Simulation summary

Sr4AgAu3Bi4 (space group P-43m)
functional: DFT (r2SCAN)
volume: 30.4 Å^3/atom

Ca1 La4 Mg1 Zn6 (space group I4/mmm)
functional: PET-OMat-S (machine-learned potential)
enthalpy of formation: -0.27 eV atom⁻¹

(100)-oriented K2 Pd1 S2 surface (space group Pbam), 6.8 Å film
functional: DFT (PBEsol)
surface energy per unit area: 0.22 J m-2

(110)-oriented tetragonal germanium monophosphide surface, 12.5 Å film
functional: PET-MAD-S 1.6 (machine-learned potential)
surface energy per unit area: 0.55 J m-2